Simulation summary

r2SCAN+rVV10 with HSE06 band edges gives the monoclinic HfO₂(101̄)/SrZnF₄(101) heterojunction a band offset VBM(film) − VBM(substrate) of 2.60 eV and a band offset CBM(film) − CBM(substrate) of 0.61 eV. r2SCAN+rVV10 with HSE06 band edges gives the monoclinic HfO₂(111̄)/HgCdO₂(100) heterojunction a band offset VBM(film) − VBM(substrate) of -0.38 eV and a band offset CBM(film) − CBM(substrate) of 3.43 eV. r2SCAN+rVV10 with HSE06 band edges gives P-4m2 InGaSb2(001) [zincblende (100)] on F-43m CdSe(100), fit 3 (remark: not checked against measurements) a band offset VBM(film) − VBM(substrate) of 1.25 eV and a band offset CBM(film) − CBM(substrate) of -0.02 eV. r2SCAN+rVV10 with HSE06 band edges gives P-4m2 CdZnTe2(001) [zincblende (100)] on Im-3 IrAs3(100) a band offset VBM(film) − VBM(substrate) of -0.44 eV and a band offset CBM(film) − CBM(substrate) of 0.36 eV. r2SCAN+rVV10 with HSE06 band edges gives the AlInN₂(100) [wurtzite (11-20)]/BaSrTi₂O₆(110) [perovskite (100)] heterojunction a band offset VBM(film) − VBM(substrate) of 0.89 eV and a band offset CBM(film) − CBM(substrate) of 0.10 eV. HSE predicts that P-4m2 InGaAs2(100) [zincblende (110)] on I-42d CuAlTe2(110) (remark: not checked against measurements) has a band offset VBM(film) − VBM(substrate) of -0.01 eV and a band offset CBM(film) − CBM(substrate) of -1.54 eV. r2SCAN+rVV10 with HSE06 band edges predicts that the NaTmS₂(0001)/CaF₂(111) heterojunction (remark: 4f levels left out) has a band offset VBM(film) − VBM(substrate) of 5.29 eV and a band offset CBM(film) − CBM(substrate) of -1.03 eV. HSE gives the Ga₂AsP(100) [zincblende (110)]/SiGe(110) heterojunction (remark: not checked against measurements) a band offset VBM(film) − VBM(substrate) of -0.49 eV and a band offset CBM(film) − CBM(substrate) of 0.25 eV. r2SCAN+rVV10 predicts that the CuAlTe₂(103)/AgInSe₂(103) heterojunction, coincidence cell 2 (remark: not checked against measurements) has a band offset VBM(film) − VBM(substrate) of 0.61 eV and a band offset CBM(film) − CBM(substrate) of 1.83 eV. r2SCAN+rVV10 with dielectric-dependent hybrid r2SCAN band edges gives the InP(110)/cubic CdS(110) heterojunction a band offset VBM(film) − VBM(substrate) of 1.12 eV. Measurements on the interface of InP with CdS find a valence band offset of 0.77 eV (in size, (100) face, crystalline CdS on InP(100), photoemission). r2SCAN+rVV10 with HSE06 band edges predicts that P-4m2 AlGaAs2(100) [zincblende (110)] on Fd-3m Si(110), fit 2 (remark: not checked against measurements) has a band offset VBM(film) − VBM(substrate) of -0.20 eV and a band offset CBM(film) − CBM(substrate) of 0.44 eV. r2SCAN+rVV10 gives the CuAlTe₂(110)/InAs(110) heterojunction, coincidence cell 3 (remark: this method missed its lab check) a band offset VBM(film) − VBM(substrate) of 0.25 eV and a band offset CBM(film) − CBM(substrate) of 1.79 eV. r2SCAN+rVV10 with dielectric-dependent hybrid r2SCAN band edges gives the AgAlTe₂(110)/AgGaTe₂(110) heterojunction, coincidence cell 4 (remark: this method missed its lab check) a band offset VBM(film) − VBM(substrate) of -0.52 eV and a band offset CBM(film) − CBM(substrate) of 0.61 eV. HSE predicts that I-42d ZnSnP2(100) on F-43m CdS(100), fit 2 (remark: not checked against measurements) has a band offset VBM(film) − VBM(substrate) of 0.73 eV and a band offset CBM(film) − CBM(substrate) of 0.34 eV. r2SCAN+rVV10 with HSE06 band edges gives the InOF(100)/Ga₂Te₅(101) heterojunction a band offset VBM(film) − VBM(substrate) of -2.60 eV and a band offset CBM(film) − CBM(substrate) of -0.95 eV. r2SCAN+rVV10 with HSE06 band edges gives the Ba₂ZrO₄(110)/Bi₂O₃(010) heterojunction a band offset VBM(film) − VBM(substrate) of 0.31 eV. r2SCAN+rVV10 with dielectric-dependent hybrid r2SCAN band edges predicts that the cubic CdSe(100)/CuAlTe₂(001) heterojunction, coincidence cell 2 (remark: not checked against measurements) has a band offset VBM(film) − VBM(substrate) of -1.26 eV and a band offset CBM(film) − CBM(substrate) of -1.74 eV. r2SCAN+rVV10 with HSE06 band edges predicts that the MgWO₄(110)/SrO₂(001) heterojunction has a band offset VBM(film) − VBM(substrate) of -2.15 eV and a band offset CBM(film) − CBM(substrate) of -2.04 eV. r2SCAN+rVV10 with HSE06 band edges predicts that the SrSb₂O₆(101̄1)/Ta₂O₅(100) heterojunction has a band offset VBM(film) − VBM(substrate) of -0.73 eV and a band offset CBM(film) − CBM(substrate) of -0.56 eV. r2SCAN+rVV10 with HSE06 band edges predicts that Imma Zn2SnO4(001) [spinel (100)] on I-4 ZnGa2Te4(100) has a band offset VBM(film) − VBM(substrate) of -0.81 eV and a band offset CBM(film) − CBM(substrate) of 0.46 eV. r2SCAN+rVV10 with HSE06 band edges gives the AlN(101̄0)/MgF₂(110) heterojunction a band offset VBM(film) − VBM(substrate) of 4.15 eV and a band offset CBM(film) − CBM(substrate) of 0.17 eV. r2SCAN+rVV10 with HSE06 band edges gives P63mc BeO(10-10) on Cmcm SnSe(010) a band offset VBM(film) − VBM(substrate) of -4.20 eV and a band offset CBM(film) − CBM(substrate) of 4.90 eV. r2SCAN+rVV10 with HSE06 band edges predicts that the Sc₄C₃(100)/BiOF(001) heterojunction has a band offset VBM(film) − VBM(substrate) of 2.40 eV. r2SCAN+rVV10 with HSE06 band edges predicts that I41/amd TiO2(101) on Cmcm MgTi2O5(001) has a band offset VBM(film) − VBM(substrate) of 0.11 eV and a band offset CBM(film) − CBM(substrate) of -0.75 eV.